| Compound | Theory | Remark | Log10 of the forward rate constant in s⁻¹ (200 °C, per site at unit coverages) | Log10 of the forward rate constant in s⁻¹ (300 °C, per site at unit coverages) | Log10 of the forward rate constant in s⁻¹ (400 °C, per site at unit coverages) | Log10 of the backward rate constant in s⁻¹ (300 °C, per site at unit coverages) |
|---|---|---|---|---|---|---|
| the reaction C2H2* + O* → CHC* + OH* on Mo(321) | harmonic transition-state theory on optB88-vdW//rev-vdW-DF2 | the same calculation in rev-vdW-DF2 missed its lab check on barriers | -1.7 | 0.8 | 2.7 | 4.6 |